Simulation summary

Formula	Space group	System	Functional	Remark	Density of electronic states g(E) within roughly 0.2 eV on either side of the Fermi level [states/eV per atom]
InGeTe3	P21/m	(100) surface, 11.1 Å film	HSE06	-	0.325
Hf2In3Mg	P4/mmm	-	PBEsol	-	0.469
BaPb3	-	(0001) slab, about 14 Å thick	PBEsol	-	0.454
Heusler YAu2In	Fm-3m	(110) surface, 4.9 Å film	HSE06	doubtful	0.525
Ni4P2Y (0 0 1) surface	P4_2/mnm	3.6 Å film	PBEsol	-	0.943
RuTi2 (0 0 1) surface	Cmcm	11.0 Å film	r²SCAN+SOC	-	1.012
Ni3V (1 0 0) surface	Pmmn	8.1 Å film	r²SCAN+rVV10	-	0.836
Al3Cu2Sr4 (1 1 0) surface	C2/m	15.5 Å film	r2SCAN	-	0.659